tetragonal Sc-Pd-Ag compound Sc4PdAg3 [P4/mmm]
functional: AM05
density of states within about 0.2 eV of the Fermi level: 0.840 states/eV per atom

Zr4Mo3 [I4/mmm]
functional: DFT-LDA
density of states within about 0.2 eV of the Fermi level: 1.371 states/eV per atom